DFT results

The point defect Ge_Bi in barium magnesium bismuth fluoride BaMgBiF (P4/nmm, #129) was studied in the study of a defect (r²SCAN+rVV10, against HSE06's band edges), where its E_f(defect) at EF = (EV + EC)/2 for the most favorable chemical potentials equals 0.21 eV.
Mg on Si's site in 10H-SiC (P3m1) was studied in the study of a defect (r²SCAN, against HSE06's band edges), where its E_f(defect) at EF = (EV + EC)/2 for the most favorable chemical potentials equals 3.38 eV.